Simulation summary

We ran PBE+D3(BJ) on TiNbS4 in P3m1 and found that its volume per atom is 19 Å³/atom.